First-principles data

r²SCAN gives an O atom (bonded to 4 In; 2.80 Å from the defect) at interstitial H (charge +1; as a hydroxyl; nearest metals Zn at 2.4 Å, In at 2.7 Å, In at 2.7 Å, Zn at 2.9 Å and Zn at 3.0 Å) in amorphous 2:1:3 indium-gallium-zinc oxide (remark: such values missed their lab check; a learned potential made the glass; the sign means little, as η is near 1) a nuclear quadrupole coupling constant C_Q of ¹⁷O of -3.41 MHz and an electric-field-gradient (EFG) asymmetry η of 0.98.

ωB97M-V/SMD//B3LYP-D4 gives the intermediate in the aqueous cleavage of the Si-C bond of Si(OH)F2-CH2SiH3 (a cluster model of SiC or SiCO) by NH2O⁻ (3 further explicit waters, etchant at 1 mol/L, associative path; at this point: adduct) a Si-C WBO (bond to leaving group) of 0.67, an IAO net charge q(Si) of the central atom of 1.79 e and an IAO charge q(C) of the leaving atom of -1.10 e.

r²SCAN with semicore states predicts that an O atom (bonded to 2 In and 1 Ga at 1.81 to 2.22 Å) in amorphous indium gallium oxide with an atomic In:Ga ratio of 1:2 (defect-free, quenched sample 6) (remark: such values missed their lab check; a learned potential made the glass) has a nuclear quadrupole coupling constant C_Q of ¹⁷O of 5.56 MHz.

ωB97M-V//r²SCAN+rVV10 predicts that the reaction O-Si(OEt)3* + H2O → O-Si(OH)(OEt)2* + EtOH (co-reactant's ligand exchange; following O-H* + Si(OEt)4 → O-Si(OEt)3* + EtOH; the grafted Si is bonded to two O of the surface) on hydroxylated monoclinic HfO2(-111), with 2.3 terminal OH and 2.3 bridging OH per nm² (1.31 nm² cell) (remark: r2SCAN+rVV10 missed its lab check on barriers; a higher saddle may lie on the way; the barrier may be largely the molecule's release from another site) has an activation energy with respect to the adsorbed reactant of 1.98 eV and an ETS relative to separated reactants of 0.60 eV.

HSE predicts that the Ge_C–V_C center in cubic carbon [No. 227] (charge 0, spin 1, about D3d symmetry, nucleus: C with 4 C at 1.54 to 1.56 Å, 2.46 Å from the atom with the most spin, mean of 6 alike) has a ¹³C hyperfine A-tensor eigenvalue closest to zero of 3.91 MHz, an A(¹³C) principal value (second largest in magnitude) of 3.94 MHz, a ¹³C hyperfine tensor eigenvalue with the largest absolute value of 7.42 MHz and a core contribution to A_iso(¹³C) of -1.13 MHz.

r²SCAN on HSE06 geometries predicts that the B_Ga–Mn_Ga center in wurtzite gallium nitride [No. 186] (charge -1, spin 5/2, about C1 symmetry, nucleus: Ga with 4 N at 1.90 to 1.97 Å, 3.2 Å from the atom with the most spin) (remark: the isotropic part lacks core polarization; in a test radical the isotropic part was over 25% off the all-electron value) has an isotropic hf interaction constant a of ⁶⁹Ga of 9.52 MHz and an axial hyperfine coupling constant b of ⁶⁹Ga (with A∥ = a + 2b) of 0.52 MHz.

r²SCAN ΔSCF on r²SCAN+rVV10 geometries predicts that a surface Ti atom (bonded to 5 N, and to Cl of the adsorbate; 0.1 Å below the adsorbate-free surface's top heavy atom; one of 2 alike) beside the adsorbed product of the step BCl3 → BCl2* + Cl* on clean TiN(100) slab (coverage 0.86 per nm²) (remark: its lab check passed, but had no case like this; the product may have lower forms) has a Ti 2p3/2 core-level shift with respect to the substrate line of 0.08 eV, an initial-state component of the Ti 2p3/2 binding energy shift with respect to the substrate line of 0.18 eV and a final-state contribution to the Ti 2p3/2 core-level shift relative to the substrate peak of -0.10 eV.

r²SCAN predicts that S substituting for Mo at the coincidence interface of tetragonal MoSi2(110) with Ru(0001) (one solute atom per 1.24 nm², matched at 7:19 surface cells, rotated by 4.2°, Ru strained by 1.6% and 1.3%) (remark: this method missed its lab check; an idealized interface, with no sites tried inside the Ru; the conductor would break within itself first) has a free-surface minus interface segregation energy per solute atom (Rice-Wang, negative = embrittling), with the solute on the Ru fracture surface of -3.70 eV and an areal change in interface separation energy caused by the solute, solute left on the Ru surface of -0.48 J/m^2.

optB88-vdW//rev-vdW-DF2 predicts that the reaction Cu(CH3)* + H* → Cu* + CH4* on Al/Cu-terminated θ-CuAl2(101) (remark: this method puts whole depositions too far uphill) has a reaction energy at infinite separation of the adsorbed species of -0.45 eV.

RPBE//rev-vdW-DF2 gives AlH(CH3)2* dissociating to Al(CH3)2* + H* on Al/Sc-terminated Al3Sc(111) at 2.5 acac/nm² (2.03 nm² cell, acac: acetylacetonate) (remark: this method puts whole depositions too far uphill) a reaction energy at infinite separation of the adsorbed species of -0.68 eV.

RPBE//r²SCAN+rVV10 gives the reaction Hf(OiPr)3* + F* → Hf vacancy + HfF(OiPr)3(g) at a top Hf atom (originally bonded to 6 F) on (100) facet of HfF4 (1.52 nm² cell) (remark: not checked against measurements; a state may be metastable) an energy change on desorption of the etch product of -0.41 eV.

ωB97X-D3(BJ) predicts that the gas-phase oxidative addition Mo(EtCp)2 + CH3CH2I → Mo(C2H5)(EtCp)2I has a Hirshfeld atomic charge on molybdenum in reactant 1 of 0.36 e, a separation between the C and I atoms of the second reactant's reacting bond of 2.13 Å, a MBO of the reacting C–I bond in reactant 2 of 1.03 and a partial atomic charge (Hirshfeld) on the reacting carbon of the second reactant of -0.08 e.

RPBE//rev-vdW-DF2 predicts that OH adsorbed on Mo(321) precovered with 1.2 PhEt per nm² (1.67 nm² cell, PhEt: ethylbenzene) (remark: the same calculation in rev-vdW-DF2 missed its lab check on clean surfaces) has a formation energy referenced to gas-phase H2O and H2 of -1.42 eV.

r²SCAN+rVV10 gives a free-standing (201) slab of antipolar orthorhombic (Pbca) Hf0.5Zr0.5O2 with 8 cation layers (indexed on a 10.0 × 5.2 × 5.1 Å cell, Hf and Zr in alternate planes, with 6 H2O taken up on each face per 75 Å² cell) (remark: this method missed its lab check) a surface energy σ (mean of both faces, relative to the crystal and free H2O at 0 K) of -0.06 J/m^2 and an integral adsorption energy per H2O, starting from the uncovered film (negative for exothermic uptake) of -1.503 eV.

r²SCAN predicts that an In atom (bonded to 6 O; to 5 O without the defect; 2.73 Å from the defect) at an O vacancy holding two H (charge +2; as one H on metal and a hydroxyl; the missing O was bonded to 2 In and 2 Ga; nearest metals Ga at 1.9 Å, In at 2.2 Å, In at 2.3 Å, Ga at 3.3 Å and Ga at 3.5 Å) in amorphous indium gallium oxide with an atomic In:Ga ratio of 2:1 (remark: not checked against measurements; a learned potential made the glass; without the cell's charged background, about 0.2 eV higher per unit of positive charge; with the core hole its sign may differ) has an initial-state ΔBE(In 1s) vs. the In mean in the defect-free film of -0.01 eV and an initial-state In 1s core-level shift (CLS) from the same atom's binding energy in the pristine structure of 0.15 eV.

PBEsol ΔSCF on r²SCAN+rVV10 geometries predicts that an O atom (bonded to C; O-C 1.14 Å) of intact adsorbed Mo(CO)6 on pristine hexagonal La2O3(0001) (coverage 0.83 per nm²) (remark: its lab check passed, but had no case like this; a bond of the surface opens; a little less sure, as it converged slowly) has an O 1s BE (vs. E_vac of the adsorbate-free surface, one-point calibration to experiment) of 538.00 eV.

r²SCAN + Kubo-Greenwood on PBEsol geometries predicts that randomly placed Ru atoms on Ir sites in cubic iridium [No. 225] (5.8 per 100 lattice sites, atoms at rest, averaged over directions) (remark: the extrapolation to zero broadening is over 20% unsure; spin-orbit coupling, which is left out, would probably raise it) has an electrical resistivity in the T → 0 limit of 0.94 μΩ-cm and a concentration-normalised residual resistivity of the defects of 0.16 μΩ cm per % of sites.

rev-vdW-DF2 predicts that the reaction AlH(Cp)* → Al(Cp)* + H* on Al-terminated NiAl(100) (remark: this method puts whole depositions too far uphill; an adsorbate's ring lies on the surface, and has nearly left its metal) has a reaction energy at infinite separation of the adsorbed species of 0.04 eV.

GGA-PBEsol predicts that the band of the O-H stretch of hydrogen-bonded OH bonded to Si (one mode per cell) at the reacting site after the step O-Hf(C5H5)(NMe2)(OH)* + H2O → O-Hf(C5H5)(OH)2* + HNMe2 (earlier: HfCp(NMe2)3 binds at O-H and loses NMe2 as HNMe2, then H2O replaces the grafted group's NMe2 with OH, releasing HNMe2) on Q³ α-cristobalite SiO2(101) surface (4.9 SiOH nm⁻²) (1.6 nm² cell) (remark: the product may have lower forms) has an average interatomic distance in the bonds that stretch of 1.005 Å.

r²SCAN gives an N vacancy near the interface of Si3N4 on the polar faces of Al0.25Ga0.75N (3.9 Å into the Al0.25Ga0.75N from interface 1, the metal face, (0001), of Al0.25Ga0.75N against Si3N4) (remark: one site in one model; a metastable level in HSE06; the same calculation in HSE06 missed its lab check) a thermodynamic charge transition level ε(+3/+2) referenced to the Al0.25Ga0.75N valence band maximum of 0.09 eV and a thermodynamic charge transition level ε(+2/+1) referenced to the Al0.25Ga0.75N valence band maximum of 0.06 eV.

r²SCAN+rVV10 predicts that the etch step CCl4(g) → CCl3 (near the surface, with no covalent bond to it) + Cl (on 1 W), where the CCl3 is held as a cation (CCl4 breaking its C-Cl bond) on unmodified (001) face of monoclinic-phase WO3 (1.08 nm² cell) has a zero-point energy change upon adsorption prior to reaction of 0.02 eV and a ZPVE correction to ΔE_rxn (product relative to separated reactants) of 0.03 eV.

PBEsol on HSE06 geometries predicts that In on Ga's site next to Zn on Ga's site in β-Ga2O3 [C2/m] (charge 0, spin 1/2, on the Ga site with 4 O at a mean 1.84 Å and the Ga site with 6 O at a mean 2.00 Å, about Cs symmetry) has a total spin population on the Ga atoms of -0.01 electrons, a total spin population on the In atoms of 0.00 electrons, a total spin population on the O atoms of 0.96 electrons and a total spin population on the Zn atoms of 0.05 electrons.

r²SCAN+rVV10//rev-vdW-DF2 gives the reaction cyclo[C(CHCH2)CH(O)CHCHCH]* → cyclo[C(CHCH)CH(O)CHCHCH]* + H* on Rh(100) (remark: not checked against measurements) a reaction energy at infinite separation of the adsorbed species of -0.13 eV.

HSE06-D3(BJ)//r²SCAN+rVV10 gives the reaction InCH3(g) → InCH3* (adsorption of a growth species) on 2×2 In adatom structure of clean InN(000-1) (1.30 nm² cell) (remark: not checked against measurements; a bond of the slab itself opens) a ΔE_ads (negative when energetically favorable) of -3.76 eV.

r²SCAN predicts that Sc on Si's site next to a vacancy of C in 4H-SiC [P63mc] (4H polytype, charge +1, on the C site with 4 Si at 1.88 to 1.90 Å and the Si site with 4 C at 1.88 to 1.89 Å, atom: Si with 3 C at 1.83 to 1.86 Å, 2.0 Å from the defect) (remark: the vacancy's electrons may be shared out unevenly) has a ground-state Bader charge of Si of 2.12 e and a defect-induced change in the Bader charge on silicon of -0.62 e.

r²SCAN on r²SCAN+rVV10 geometries predicts that an F atom (in ClF, which has no bond to the surface; bonded to Cl; accepting an H bond from O) of reacted ClF3 (split into ClF (with no bond to the surface) and 2 × F (on Ge)) on (OH + H)/Ge(100)-(2×1) (one pair per dimer, all OH on one side of the row) (coverage 0.78 per nm²) (remark: other products may be lower; less sure, as electrons probably drifted into a level that the hole pulls down; a charge-transfer final state, so the main line may lie higher) has a q_Bader(F) with the core hole (hole charge included) of 0.07 e and a screening electrons gained by the adsorbate with the core hole (Bader count, which overstates charge transfer) of 0.65.

PBEsol (partly with r²SCAN force constants) + T-matrix and Boltzmann transport gives W_Ge in tetragonal germanium dioxide (charge +2, no free-carrier scattering, 1e20 defects/cm³) (remark: the same calculation in r2SCAN missed its lab check on dopants that give free carriers; the defect's scattering is probably a little low; rough, as a distortion around the defect is nearly unstable) a mean defect-induced phonon scattering rate at 1.5 THz of 2.2 ns⁻¹, a mean defect-induced phonon scattering rate at 2 THz of 4.7 ns⁻¹, a mean defect-induced phonon scattering rate at 3 THz of 45 ns⁻¹, a mean defect-induced phonon scattering rate at 4 THz of 130 ns⁻¹, a mean defect-induced phonon scattering rate at 6 THz of 79 ns⁻¹ and a mean defect-induced phonon scattering rate at 8 THz of 87 ns⁻¹.

HSE predicts that Co on Ti's site in tetragonal SrTiO3 [I4/mcm] (charge +1, spin 1, about C1 symmetry, nucleus: Sr with 12 O at 2.66 to 2.87 Å, 3.33 Å from the atom with the most spin, mean of 3 alike) (remark: a lower, rearranged state exists; some of the distortion may be the host's own; the isotropic part lacks core polarization) has an isotropic hyperfine interaction constant A_iso for ⁸⁷Sr of -0.91 MHz and a ⁸⁷Sr anisotropic hyperfine coupling b (A∥ = a + 2b) of -0.25 MHz.

r²SCAN+rVV10 on r²SCAN geometries predicts that an isolated Y atom dissolved in a-SiOₓ of composition x = 1.5 (charge +3, Fermi level at mid-gap, mean over cells' lowest sites) (remark: not checked against measurements; the glass is a bond-switching model; the glass settled further in some cells) has a solution energy referenced to bulk Y of 2.40 eV and a solution energy relative to a free yttrium atom of -1.94 eV.

RPBE on PBEsol geometries gives Mg on Au's site at the 1/2⟨110⟩ 60° dislocation in cubic gold [No. 225] (Burgers vector 1/2⟨110⟩, line along ⟨110⟩, glide plane (111), one defect per 8.7 Å of line) (remark: the same calculation in r2SCAN missed its lab check in other metals) a binding energy to the dislocation (positive = attractive) of 0.01 eV.

harmonic transition-state theory on r²SCAN+rVV10//rev-vdW-DF2 predicts that the reaction H2O* → OH* + H* on Si-terminated IrSi(011) (axes b < a < c) precovered with 15.3 Si per nm² (1.57 nm² cell) (remark: the same calculation in rev-vdW-DF2 missed its lab check on clean surfaces' barriers; the surface itself rearranges; the layer is metastable) has a log10 of the forward rate coefficient in s⁻¹ at 200 °C of 12.7, a log10 of the forward rate coefficient in s⁻¹ at 300 °C of 12.6, a log10 of the forward rate coefficient in s⁻¹ at 400 °C of 12.6 and a log10 of the site-normalized backward rate constant in s⁻¹ at unit coverages, 300 °C of -5.4.

ωB97M-V//ωB97X-D3(BJ) predicts that gaseous Cr(CO)(NO) (name: carbonyl(nitrosyl)chromium) (remark: not checked against measurements; spin-contaminated; a ground state's spin is unsure) has an electron affinity (adiabatic) of 0.92 eV.